Simulation summary

1. Sn3In8Sr3 in C2/m, point defect V_In^{0} (5-fold site), 28-atom supercell, referenced to the pure elements: SOGGA (remark: doubtful: it includes the strain energy of another functional's geometry) formation enthalpy 0.38 eV
2. SrZn2InGa in I4mm, neutral Zn-on-Sr antisite, 25-atom cell, from the pure elements: PET-OMAD-S (machine-learned potential) formation enthalpy 2.89 eV
3. Zr2Ir in I4/mcm, neutral Ir vacancy, 24-atom cell, Zr-rich: r²SCAN formation enthalpy 1.46 eV
4. ordered Rb0.5K1.5CuAs in Pm, point defect H_i^{0}, 32-atom supercell, referenced to the pure elements: r²SCAN formation enthalpy 0.65 eV